When LaMgNiAl (Cmc2<sub>1</sub>, #36) is calculated with r2SCAN meta-GGA, the states at the Fermi level per eV per atom of its element (La 5d) is 0.61, the states at the Fermi level per eV per atom of its element (La 4f) is 0.050, the states at the Fermi level per eV per atom of its element (Ni 3d) is 0.21 and the states at the Fermi level per eV per atom of its element (Al 3p) is 0.27.
We ran r2SCAN meta-GGA on CoRuAl2 (P4/mmm) and found that its states at the Fermi level per eV per atom of its element (Co 3d) is 0.73, its states at the Fermi level per eV per atom of its element (Ru 4d) is 0.47 and its states at the Fermi level per eV per atom of its element (Al 3p) is 0.14.
We ran r2SCAN+U on Ba<sub>3</sub>Ta<sub>2</sub>MoO<sub>9</sub> (P-3m1, #164) and found that its states at the Fermi level per eV per atom of its element (Ba 5d) is 0.038, its states at the Fermi level per eV per atom of its element (Ta 5d) is 0.61, its states at the Fermi level per eV per atom of its element (Mo 4d) is 0.26 and its states at the Fermi level per eV per atom of its element (O 2p) is 0.025.
When Mn2RhIr (I4/mmm) is calculated with r2SCAN meta-GGA, the states at the Fermi level per eV per atom of its element (Mn 3d) is 0.36, the states at the Fermi level per eV per atom of its element (Rh 4d) is 0.74 and the states at the Fermi level per eV per atom of its element (Ir 5d) is 0.79.